Simulation summary

Crystal & Symmetry & Theory & Magnetic moment [μB per atom] \\
\hline
Cs2S (dicesium sulfide) & P63/mmc, No. 194 & r2SCAN+rVV10 & 0.0 \\
ordered In1.5Al0.5Se3 & Cm, No. 8 & r2SCAN+rVV10 & 0.0 \\
Rh3Ca2Na2H12 & Fmmm, No. 69 & r²SCAN & 0.0 \\
CuPH & P4/nmm, No. 129 & GGA-PBEsol & 0.0 \\
SeO2 & P212121 & r2SCAN+rVV10 & 0.0 \\
Cu3CsO2 & P-3m1, No. 164 & r2SCAN+rVV10 & 0.0 \\
In2BaH2 & P-3m1, No. 164 & r²SCAN & 0.0 \\
AlCuLi2 & R-3m, No. 166 & r2SCAN+rVV10 & 0.0 \\
KSb2PO12S2 & P-1, No. 2 & r²SCAN & 0.0 \\
WOBr2 & C2/m, No. 12 & optB86b-vdW & 0.0 \\
B2 RuGa & Pm-3m & r²SCAN & 0.0 \\
AgAcH3 & Pm-3m, No. 221 & r²SCAN & 0.1 \\
Bi3Ni & Pnma, No. 62 & r²SCAN & 0.0 \\
TaAl2LiN4 & I-4, No. 82 & r²SCAN & 0.0 \\
Ga3La2Ge4 & Cmce, No. 64 & r²SCAN & 0.0 \\
Mo3RuP2 & Pmc21 & r²SCAN & 0.0 \\